Computed values

* L12 Cu₃Pt, Zr_Pt center, 1 in 8: DFT (r2SCAN) energy of substitution 0.64 eV
* VPd2Au2 (space group I4/mmm): DFT (PBEsol) E_form -0.16 eV per atom
* MgCu2Zn4 (space group R-3m), (10-11) surface, 10.8 Å film: WC (remark: doubtful: it includes the strain energy of another functional's geometry) specific surface energy 1.59 J/m2
* Ta4W3Ir (space group Pmmm), Nb substituting for Ta (next to 2 Ir and 6 W), 1 in 16: optB86b-vdW (remark: doubtful: it includes the strain energy of another functional's geometry) energy of substitution 0.19 eV
* Ta₂HfTe₆ (space group C2/m, no. 12): DFT (LDA) mean density of states in a window of roughly ±0.2 eV centred on E_F 0.590 states/eV per atom
* VMo₂WS₈ (space group P-6m2, no. 187), v_S⁰ center (site 4 of 4), 36-atom cell: HSE06+D3(BJ) mean density of states in a window of roughly ±0.4 eV centred on E_F 0.030 states/eV per atom, near-E_F spin polarization -72.92 %, net spin magnetic moment per cell 0.999 μB, largest atomic spin magnetic moment 0.298 μB
* Ni₃Pt (10-10) surface (space group R-3m, no. 166), 4.5 Å film: DFT (PBEsol) calculated bandgap 0.00 eV
* BiNa₂Cs (space group P-3m1, no. 164), Se_Bi center, 1 in 8: r²SCAN+SOC (remark: doubtful: it includes the strain energy of another functional's geometry) energy of substitution -1.38 eV
* ordered In₀.₈Ga₀.₂As (100) surface (space group I-4, no. 82), 4.7 Å film: DFT (PBEsol) specific surface energy 0.85 J/m2
* Cd3S2Te (space group Fdd2), I substituting for Te, 1 in 4: DFT (r2SCAN) lattice parameter a 8.697 angstrom, b lattice parameter 26.12 angstrom, c-axis length 12.23 angstrom, average bond length at the dopant site (4 nearest neighbors) 3.051 angstrom, relative change in volume per atom 2.219 %
* Ni₄Pt₅Fe₄ (101) surface (space group I4/m, no. 87), 10.3 Å film: DFT (r2SCAN) mean density of states in a window of roughly ±0.2 eV centred on E_F 0.677 states/eV per atom, near-E_F spin polarization -59.13 %, largest atomic spin magnetic moment 3.447 μB
* ZnTi₄GeC₂ (space group P-6m2, no. 187): GAM mean density of states in a window of roughly ±0.2 eV centred on E_F 0.484 states/eV per atom
* Ga₃AlPt₂Rh₄Ir₂Mn₄ (space group Fmm2, no. 42): DFT (PBEsol) net magnetization 1.11 μB/atom
* tetragonal strontium molybdate(VI), Y_Mo center, 12.5% Y: HISS (remark: doubtful) calculated largest gap near E_F 2.541 eV
* ZnAu₃Y₄ (space group P4/mmm, no. 123): DFT (r2SCAN) cell volume per atom 22.9 A^3/atom
* BiSb2GaSe6 (space group Cm), sheet, 3 layers: r²SCAN+rVV10 (remark: doubtful) CBM depth below vacuum 5.12 eV
* LiRbGeF₆ (space group P312, no. 149): PBEsol+D3 (remark: doubtful: it includes the strain energy of another functional's geometry) E_form -2.81 eV per atom
* ScNa₂SbSe₂S₂ (space group P2/m, no. 10): DFT (PBEsol) cell volume per atom 22.5 A^3/atom
* Hf2C (space group Fd-3m), (110) surface, 8.1 Å film: DFT (PBEsol) work function 3.45 eV
* VTiO₄ (space group P2₁2₁2₁, no. 19): BEEF-vdW (remark: doubtful: it includes the strain energy of another functional's geometry) energy relative to the composition-weighted average of TiO₂ and VO₂ in their Pbca forms 15.05 meV per atom
* Ni3Ge (space group I4/mmm), (100) surface, 5.4 Å film: hybrid DFT (HSE06) calculated bandgap 0.00 eV
* BiCu₂LaO₂Te₂ (space group P4mm, no. 99), Te_Cu⁰ center, 32-atom cell, from the pure elements: r²SCAN+rVV10 (remark: doubtful: it includes the strain energy of another functional's geometry) formation energy E_f 1.96 eV
* WNbGeSi₃ (space group P4mm, no. 99), Nᵢ⁰ center, 24-atom cell: DFT (r2SCAN) greatest distance moved by any host atom 0.170 angstrom
* Pd₃CoSe₆ (space group R-3, no. 148): hybrid DFT (HSE06) calculated bandgap 0.00 eV
* AgZn4 (space group C2/m), (110) surface, 10.5 Å film: DFT (PBEsol) work function 4.37 eV
* GaMnSi (space group I4/mmm, no. 139), Mn_Ga⁰ center, 30-atom cell: r²SCAN+rVV10 mean density of states in a window of roughly ±0.4 eV centred on E_F 0.509 states/eV per atom, near-E_F spin polarization -4.42 %, net spin magnetic moment per cell 4.752 μB, largest atomic spin magnetic moment 3.906 μB
* Cu2SnCl6 (space group R3), sheet, 4 layers: rVV10 (remark: doubtful) VBM depth below vacuum 6.09 eV
* ordered Sn₀.₄Ge₀.₆ (space group Cm, no. 8), Bi_Sn center (site 1 of 4), 1 in 12: SOGGA mean density of states in a window of roughly ±0.4 eV centred on E_F 0.180 states/eV per atom
* Sc2ZnGa (space group Fm-3m), (110) surface, 9.3 Å film: DFT (r2SCAN) specific surface energy 1.40 J/m2
* MnCuSrSe₃ (space group Cmcm, no. 63), V_Mn⁰ center, 36-atom cell: hybrid DFT (HSE06) net spin magnetic moment per cell 17.04 μB, largest atomic spin magnetic moment 4.375 μB
* GaZnNi₄Hf₂, (10-10)-oriented film, about 10 Å thick, with Pt for the outermost Ni: DFT (PBEsol) average nearest-neighbor distance 2.466 angstrom, out-of-plane distance between the outermost atoms 9.606 angstrom, nearest-neighbour distance from a substitution site to the rest of the slab 2.462 angstrom
* NiSc₇I₁₂ (space group R-3, no. 148), I_Sc⁰ center (6-fold site), 40-atom cell: DFT (r2SCAN) average displacement of first-nearest-neighbor atoms away from the defect site 0.600 angstrom, greatest distance moved by any host atom 1.658 angstrom